r²SCAN run on NiGe2(2 0 3) surface [P4/mbm], spin polarization neglected finished: surface energy = 0.88 J/m²